Simulation summary

Crystal	Symmetry	System	Theory	Remark	Result
InP	F-43m	Si on P's site at the coherent twin boundary on (111), a rotation twin, charge -1, relative to its site in the bulk on the polar fault's lower-energy side	r2SCAN (VASP)	not checked against measurements; uncertain by about 0.005 eV from the potential step across the fault	site energy (1.3 Å from the fault's middle towards the cation face, in hexagonal stacking) 0.022 eV; site energy (2.1 Å from the fault's middle towards the anion face, in cubic stacking) 0.007 eV; site energy (4.7 Å from the fault's middle towards the cation face, in cubic stacking) 0.015 eV; site energy (5.6 Å from the fault's middle towards the anion face, in cubic stacking) 0.000 eV
alpha-quartz SiO2	P3221	Au on Si's site, charge 0, spin 1/2, about C1 symmetry, nucleus: O with 2 Si at 1.61 to 1.62 Å, 6.05 Å from the atom with the most spin	HSE06	-	isotropic ¹⁷O hyperfine coupling a -0.42 MHz; axial ¹⁷O hyperfine coupling b (A∥ = a + 2b) -5.20 MHz; quadrupole coupling eQVzz/h of ¹⁷O -4.79 MHz; field-gradient asymmetry η 0.47; net spin on the atom (in its Voronoi cell) 0.027 electrons; net p spin on the atom (in its PAW sphere) 0.025 electrons
a shorted capacitor of polar (Pca21) HfO2 (001) between C-ended TaC(111) electrodes	-	8 cation planes thick, rock-salt TaC strained to fit the film, single domain, polarization counted from cubic fluorite	RPBE on r2SCAN+rVV10 geometries	the same calculation in HSE06 missed its lab check; an electrode reconstructed; an interface reacted	electron barrier (interface that the polarization points away from) 2.53 eV; electron barrier (interface that the polarization points toward) 2.97 eV; hole barrier (interface that the polarization points away from) 2.16 eV; hole barrier (interface that the polarization points toward) 1.73 eV
amorphous InGaO_x (In/Ga = 3/1)	-	O atom (neighbours Ga at 1.86 Å (which has 3 O), In at 2.21 Å (6 O), In at 2.27 Å (5 O); 3.04 Å from the defect) at an O vacancy (charge +1; the missing O was bonded to 2 In and 1 Ga; nearest metals Ga at 1.8 Å, In at 2.5 Å, In at 2.6 Å, Ga at 2.9 Å and In at 3.6 Å)	LAK on r2SCAN geometries	not checked against measurements; a learned potential made the glass; it may ionize in a larger cell; this form is never the stable one in HSE06	isotropic ¹⁷O hyperfine coupling -46.9 MHz; principal ¹⁷O hyperfine value (smallest in size) -34.9 MHz; principal ¹⁷O hyperfine value (middle in size) -35.6 MHz; principal ¹⁷O hyperfine value (largest in size) -70.1 MHz
clean (110) facet of W	-	reaction [C2H5O]* + Mo(CO)6 → [C2H5O]Mo(CO)5* + CO at a full inhibitor layer of ethanol (bound by EtOH → C2H5O* + ½ H2; 6.7 per nm²), at a gas pressure of 10 Pa, in a 1.48 nm² simulation cell	transition-state theory on r2SCAN+rVV10	not checked against measurements; from a constrained structure, not a true saddle; with estimated vibrations	log10 of the prefactor of the reaction from the adsorbed state in s⁻¹ (250 °C) 10.0; log10 of the rate constant of the reaction from the adsorbed state in s⁻¹ (250 °C) -35.1
amorphous InGaZnO4 (a-InGaZnO4)	-	O atom (bonded to 2 In and 1 Ga; 3.65 Å from the defect) at interstitial H (charge +1; as a hydroxyl; nearest metals Ga at 2.5 Å, In at 2.6 Å, In at 2.8 Å, Zn at 2.8 Å and Ga at 2.8 Å)	LAK on r2SCAN geometries	such values missed their lab check; a learned potential made the glass	quadrupole coupling C_Q of ¹⁷O 4.71 MHz
surface reaction MoO2Br2_ads → MoO2Br_ads + Br_ads on Mo(110) with 10.7 × 10¹⁴ cm⁻² of preadsorbed O	-	surface cell area 1.12 nm²	optB88-vdW//rev-vdW-DF2	this method puts whole depositions too far uphill; the layer rearranges into a higher form than its reference, and a lower one may exist; it may split as it lands; the layer has a lower arrangement that the search missed	reaction energy (each species adsorbed separately) -0.59 eV
α-Al2O3	R-3c	interstitial C, charge +4	r²SCAN	such values missed their lab check; metastable, as the same atoms form a lower defect	initial-state O 1s binding-energy shift from the perfect crystal (one atom 1.4 Å from the defect's centre, the 3rd highest in value of 3 sorts there) 3.86 eV; initial-state O 1s binding-energy shift from the perfect crystal (mean over 2 atoms 1.4 Å from the defect's centre, the 2nd highest in value of 3 sorts there) 4.17 eV; initial-state O 1s binding-energy shift from the perfect crystal (one atom 1.4 Å from the defect's centre, the highest in value of 3 sorts there) 4.24 eV; initial-state O 1s binding-energy shift from the perfect crystal (one atom 2.8 Å from the defect's centre) 1.64 eV; initial-state O 1s binding-energy shift from the perfect crystal (one atom 3.0 Å from the defect's centre) 1.35 eV; initial-state O 1s binding-energy shift from the perfect crystal (one atom 3.1 Å from the defect's centre, the 4th highest in value of 4 sorts there) 1.32 eV